Simulation summary

gas-phase dissociation Hf(CF3)(OMe)3⁺ (rearranged) → Hf(OMe)3⁺ + CF3 / ωB97M-V//ωB97X-D3(BJ) (remark: not checked against measurements) / energy of dissociation at 0 K: 0.85 eV
substitutional chlorine impurity (Cl_O) in amorphous In-Ga-Zn-O of composition In:Ga:Zn = 2:3:1, in place of an O atom that had two Ga neighbors at 1.84 and 1.85 Å and one In neighbor at 2.16 Å / DD-PBE0 (remark: a learned potential made the glass; not checked against measurements; one site in one model; the ion has left its site, so it's more like an interstitial near a neutral vacancy) / (+/-) transition level below the conduction band: 0.06 eV
amorphous Ga-Zn oxide (Ga:Zn = 1:5), O atom (neighbours Ga at 1.84 Å (which has 3 O), Zn at 1.92 Å (3 O), Zn at 1.94 Å (4 O); 2.8 Å from the defect) at an O vacancy (charge +1; the missing O was bonded to 1 Ga and 3 Zn; nearest metals Ga at 1.8 Å, Zn at 2.3 Å, Zn at 2.3 Å, Zn at 2.4 Å and Zn at 3.5 Å) / LAK on r²SCAN geometries (remark: a learned potential made the glass; this form is never the stable one in HSE06) / spin-up minus spin-down s-electron count in the atomic PAW sphere: 0.006 electrons / n_p↑ − n_p↓ within the atomic PAW sphere: 0.100 electrons
free pair of neutral iridium and mercury atoms, b = 0 trajectory on the lowest electronic state found, as a function of relative translational energy / scalar-relativistic ωB97M-V (remark: not checked against measurements; lacks spin-orbit coupling, which matters here) / distance of closest approach r_0 at E = 1 eV: 2.205 Å / distance of closest approach r_0 at E = 3 eV: 2.043 Å / distance of closest approach r_0 at E = 10 eV: 1.817 Å / distance of closest approach r_0 at E = 30 eV: 1.569 Å / distance of closest approach r_0 at E = 100 eV: 1.285 Å
Ag in Fm-3m, Mo on Ag's site at the intrinsic stacking fault on (111) / PBEsol on r²SCAN geometries (remark: not checked against measurements; this method finds another magnetic state) / E_seg at the site nearest the fault plane, negative for binding: 0.061 eV / minimum segregation energy among sites near the fault, negative if attractive: 0.004 eV
a free-standing (001) film of 6 cation layers cut from tetragonal (P42/nmc) HfO2, indexed on a 3.6 × 3.6 × 5.2 Å cell, with 4 H2O taken up on each face per 25 Å² cell / r²SCAN+rVV10 (remark: not checked against measurements; the film left that phase as it relaxed, and what it became depends on the search; some molecules are loosely bound and turn easily; sensitive to the arrangement of H) / average Bader charge per cation in cation layer 1 from the higher-E_vac surface: 2.68 e / average Bader charge per cation in cation layer 2 from the higher-E_vac surface: 2.66 e / average Bader charge per cation in cation layer 3 from the higher-E_vac surface: 2.66 e / average Bader charge per cation in cation layer 4 from the higher-E_vac surface: 2.66 e / average Bader charge per cation in cation layer 5 from the higher-E_vac surface: 2.66 e / average Bader charge per cation in cation layer 6 from the higher-E_vac surface: 2.68 e
CuAu-I ordered In0.5Ga0.5As, lithium interstitial migration, an ordered alloy, path: the lowest for long-range travel within one plane, charge +1 / r²SCAN (remark: a rival form or path lies close; not checked against measurements) / lowest eigenvalue of the saddle-point elastic dipole tensor relative to the orientation-averaged ground state (positive for lattice expansion): -0.6 eV / second-largest eigenvalue of the migration dipole tensor P_sad − ⟨P_gs⟩, ground state averaged over its orientations, positive sign for dilation: 1.1 eV / max. principal value of the migration dipole tensor, transition state minus orientational average of the ground state (> 0 for expansion): 2.1 eV
4H-SiC in P63mc, vacancy-titanium pair (Va_C–Ti_Si), 4H polytype, charge +1, spin 1/2, on the hexagonal site of C and the quasi-cubic site of Si, about Cs symmetry, nucleus: C with 4 Si at 1.88 to 1.90 Å, 5.74 Å from the atom with the most spin / PBEsol on HSE06 geometries / isotropic ¹³C hyperfine coupling constant: 8.04 MHz / dipolar ¹³C hyperfine coupling constant T (A∥ = a_iso + 2T): 1.36 MHz / Voronoi atomic spin population ρ: 0.013 electrons
a-In–Ga–Zn–O with cation ratio In:Ga:Zn = 1:3:6, O atom (bonded to 1 Ga and 3 Zn; to 1 Ga and 2 Zn without the defect; 2.55 Å from the defect) at interstitial H (charge -1; as H on metal; nearest metals Zn at 1.7 Å, Zn at 1.7 Å, Zn at 2.9 Å, Ga at 3.0 Å and Zn at 3.3 Å) / r²SCAN (remark: not checked against measurements; a learned potential made the glass; usually not the lowest form at this charge; includes a lasting rearrangement of the glass; without the cell's charged background, about 0.2 eV higher per unit of positive charge; with the core hole its sign may differ) / initial-state chemical shift of the O 1s binding energy from its mean in the defect-free film: 0.43 eV / initial-state O 1s core-level shift (CLS) from the same atom's binding energy in the pristine structure: 0.55 eV
AlN, substitutional tungsten on the aluminum site (W_Al), charge state +1, 2 unpaired electrons, free-carrier scattering neglected, defect concentration 1 × 10²⁰ cm⁻³, directionally averaged / HSE06 (partly with r²SCAN force constants) + T-matrix and Boltzmann transport (remark: the same calculation in r2SCAN missed its lab check on dopants that give free carriers; leaves out scattering by the defect's spin or reorientation) / κ_L (300 K, defect mass perturbation only): 121 W/m-K
α-quartz SiO2(0001) with 9.7 geminal silanols per nm², after replacing 6.3 OH per nm² by Cl, 1.44 nm² cell / r²SCAN+rVV10 / vacuum-referenced valence-band maximum (VBM) of the slab: -8.21 eV / E_CBM − E_vac of the slab: -2.28 eV
the reaction AlFI* → AlF* + I* on Al/Ni-terminated NiAl(110) / rev-vdW-DF2 (remark: this method puts whole depositions too far uphill) / ΔE_rxn (species adsorbed separately): -0.05 eV